DFT-PBE predicts that the (001) IrRu<sub>2</sub>NiGe<sub>2</sub> surface (P-4m2, No. 115) (film 12.5 angstroms in thickness) has an average nearest-neighbor distance of 2.524 angstrom, a film thickness (nucleus to nucleus) of 10.09 angstrom and a minimum nearest-neighbour distance of 2.413 angstrom.